We ran r2SCAN+rVV10 on HfO2:Ba (Pca2₁, 3.12% cation-site substitution, 1.56% of O sites vacant for charge balance) ((111) film at +1% biaxial strain, one quasi-random Hf31BaO63 cell) and found that its effective coordination of Ba atoms is 7.0, its mean bond length of barium atoms is 2.597 Å, its effective coordination of Hf atoms is 6.6, its mean bond length of hafnium atoms is 2.134 Å, its effective coordination of O atoms is 3.3 and its mean bond length of oxygen atoms is 2.134 Å.